- W (Pm-3n), Zn diffusing interstitially: RPBE on r2SCAN geometries (remark: not checked against measurements; activation energies built on it missed their lab check) Em (3D) 0.32 eV
- RuSi (Pm-3m), Au diffusing interstitially: RPBE on r2SCAN geometries (remark: not checked against measurements; sensitive to the numerical settings) Em (3D) 1.11 eV, transition-state solution energy of Au, highest saddle, vs. elemental bulk Au 8.95 eV
- IrSi (Pnma), Cr migration by the interstitial mechanism, axes b < a < c: optB86b-vdW on r2SCAN geometries (remark: not checked against measurements) Em along [010] 2.03 eV, migration energy in the (100) plane 2.03 eV, Em (3D) 2.11 eV, transition-state solution energy of Cr, highest saddle, vs. elemental bulk Cr 3.75 eV
- NiSi2 (Fm-3m), Be diffusing by the vacancy mechanism, replacing silicon, with a silicon-site vacancy as its partner: r2SCAN meta-GGA (remark: not checked against measurements; an upper bound; activation energies built on it missed their lab check) Em (3D) 1.55 eV, peak energy of the highest impurity–vacancy exchange step, measured from the most strongly bound impurity–vacancy pair 1.38 eV
- CMo2 (Pbcn), Sb diffusing by the vacancy mechanism, Mo-site substitution plus Mo vacancy, a < c < b cell convention: optB86b-vdW on r2SCAN geometries (remark: not checked against measurements; activation energies built on it missed their lab check) Em along [100] 4.22 eV, upper bound on the migration barrier within the (010) plane 4.28 eV, upper-bound activation energy for migration in three dimensions 4.35 eV, peak energy of the highest impurity–vacancy exchange step, measured from the most strongly bound impurity–vacancy pair 3.99 eV
- CNb (Fm-3m), Cd diffusing by the vacancy mechanism, replacing niobium, with a niobium-site vacancy as its partner: optB86b-vdW on r2SCAN geometries (remark: not checked against measurements; an upper bound; activation energies built on it missed their lab check) Em (3D) 3.55 eV, peak energy of the highest impurity–vacancy exchange step, measured from the most strongly bound impurity–vacancy pair 1.15 eV
- Al (Fm-3m), Os migration by the vacancy mechanism, on Al's site, paired with a vacancy of Al: PBEsol on r2SCAN geometries (remark: not checked against measurements) Em (3D) 2.11 eV, peak energy of the highest impurity–vacancy exchange step, measured from the most strongly bound impurity–vacancy pair 2.11 eV, impurity–vacancy binding energy (positive if attractive) -0.05 eV
- IrO2 (P42/mnm), Ta diffusing by the vacancy mechanism, replacing iridium, with an iridium-site vacancy as its partner: PBEsol on r2SCAN geometries (remark: not checked against measurements; a lower path may be missing; activation energies built on it missed their lab check) Em along [001] 5.45 eV, upper-bound activation energy for migration in three dimensions 5.52 eV, peak energy of the highest impurity–vacancy exchange step, measured from the most strongly bound impurity–vacancy pair 3.41 eV
- theta-NTa, Ta-vacancy-assisted migration of Ta-site Pd, path: the lowest for long-range travel within one plane: GGA-PBEsol (remark: not checked against measurements) diffusion barrier 2.78 eV
- diffusion of the pair of substitutional W and a vacancy on Ni sites along the Σ3 (111)[1-10] symmetric tilt grain boundary in CsCl-type NiAl: GGA-PBEsol (remark: not checked against measurements; a path might leave an antisite behind; a lower path may exist) Em along [1-10] 2.54 eV, Em along [11-2] 2.54 eV, minimum migration barrier over directions, relative to the bulk value -0.04 eV, migration barrier in the easiest direction minus the bulk's, plus the segregation energy -0.61 eV